DFT results

* Sr₂SH₂ (space group P3̄m1): HSE06+BSE median energy of the optical transitions 5.716 eV
* CsRbCaFeH₆ (space group P3m1): PET-OMat-S (machine-learned potential) (remark: without LO-TO splitting) highest zone-center phonon frequency 1462 cm⁻¹
* K₂NaFeBr₆ (space group Fm3̄m): PET-OMat-S (machine-learned potential) (remark: not the ground state; without LO-TO splitting) highest zone-center phonon frequency 182 cm⁻¹
* V₅Cr₃ (space group P4/mmm), ε_[110] = +1%, uniaxial: DFT-LDA density of states within about 0.2 eV of the Fermi level 1.147 states/eV per atom